* rhombohedral Ga$_{6}$Si$_{5}$ (R-3c): DFT-LDA (remark: doubtful: it includes the strain energy of another functional's geometry) formation energy 0.1 eV per atom